Relaxed structures from a DFT study of SiF4 adsorbed on bare bixbyite Y2O3(111)

They can include metastable forms and reference structures, such as a clean host or a free molecule. Learned potentials proposed many of the starting structures, and made any amorphous part.

A slab (F4O72SiY48), relaxed in r2SCAN+rVV10 with the first 40 atoms held:
125
Lattice="14.9658 0 0 -7.4829 12.9608 0 0 0 25" pbc="T T F"
O -0.028 6.558 5
O -1.793 9.699 5
O 1.81 9.658 5.001
O 3.585 6.307 5.317
O -3.818 6.697 5.316
O 0.222 12.912 5.317
O 9.199 3.11 5.449
O 7.665 6.412 5.45
O 10.955 0.029 5.457
O 5.573 3.434 5.451
O 2.027 3.454 5.459
O 9.457 9.473 5.458
Y 7.277 2.026 5.811
Y 9.565 5.29 5.811
Y 5.596 5.64 5.811
Y -0.003 8.639 5.75
Y -1.866 5.791 5.893
Y 3.393 8.45 5.894
Y -1.538 11.675 5.894
Y 11.103 2.109 6.04
Y 3.754 2.286 6.041
Y 1.62 5.535 6.039
Y 7.582 8.562 6.041
Y -3.504 8.785 6.039
Y 1.873 11.597 6.039
Y 0.318 2.337 6.259
Y -5.621 11.512 6.259
Y 5.294 12.068 6.259
O 1.976 0.774 6.368
O 13.301 1.325 6.368
O 7.161 10.857 6.368
O 5.379 0.816 6.641
O 11.563 4.25 6.64
O 5.496 7.889 6.642
O -0.355 4.382 6.806
O 3.86 10.463 6.805
O -3.515 11.072 6.805
O -1.696 7.598 7.076
O 1.743 7.694 7.076
O -0.058 10.624 7.076
O 7.56 2.266 7.975
O 5.673 5.269 7.97
O 9.206 5.374 7.966
O 10.994 1.899 8.215
O 3.628 2.487 8.208
O 7.811 8.583 8.21
O -4.05 8.663 8.348
O 0.288 2.102 8.438
O 2.015 5.12 8.351
O -5.806 11.67 8.434
O 2.026 12.118 8.379
O 5.523 12.148 8.455
Y 2.135 0.884 8.8
Y 5.597 1.346 8.795
Y 13.12 1.415 8.813
Y 11.016 4.186 8.836
Y 5.851 7.457 8.807
Y 7.206 10.664 8.895
Y 0 4.32 9.009
Y 7.479 4.309 9.002
Y -3.756 10.79 9.014
Y 3.736 10.795 9.03
Y 9.113 1.17 9.232
Y 3.951 4.479 9.22
Y 1.832 7.225 9.196
Y 9.384 7.277 9.172
Y -2.132 7.756 9.21
Y 0.265 10.908 9.23
O -0.269 6.503 9.559
O 1.96 9.443 9.611
O 4.051 0.012 9.655
O -2.011 3.5 9.682
O 5.474 9.472 9.717
O -1.747 9.973 9.657
O 7.139 0.058 9.831
O 3.97 6.74 9.819
O 11.324 6.185 9.852
O 5.751 3.231 10.05
O 7.382 6.323 10.022
O 9.278 3.361 10.055
O 13.195 0.929 10.95
O 1.687 0.999 10.956
O 7.663 10.941 11.059
O 0.336 4.237 11.225
O -4.078 10.663 11.226
O 3.617 11.127 11.248
O 9.47 7.814 11.269
O 9.465 0.737 11.4
O 3.382 4.378 11.386
O -1.867 7.841 11.516
O 1.674 7.302 11.661
O 0.267 10.704 11.719
Y -0.314 6.3 11.751
Y 2.165 9.526 11.791
Y -2.017 10.025 11.885
Y -3.911 12.879 11.867
Y 7.388 0.043 12.001
Y -1.665 3.149 11.993
Y 3.85 6.527 11.991
Y 5.637 9.971 12.016
Y 14.874 0.029 12.145
Y 1.84 2.845 12.124
Y -3.743 6.567 12.103
Y 11.538 0.18 12.156
Y 9.369 3.035 12.222
Y 5.4 3.342 12.215
Y 7.668 6.562 12.189
Y 9.143 9.688 12.263
O -2.009 12.146 12.547
O 7.299 2.225 12.571
O -2.063 5.231 12.561
O 9.414 5.249 12.573
O 5.749 5.502 12.577
O 4.012 8.604 12.578
O 3.795 1.94 12.702
O 11.367 2.325 12.714
O 7.265 8.63 12.739
O -0.002 2.055 12.993
O 5.693 11.944 13.02
F -3.817 8.737 13.206
O -5.652 12.061 13.338
F -5.804 10.114 14.939
Si -5.584 11.695 14.878
F -4.195 11.987 15.546
F -6.689 12.36 15.766
